Rb2NaInF6 (Fm-3m), neutral Rb interstitial, 30-atom cell, from the pure elements | GGA-PBEsol | energy of formation 3.06 eV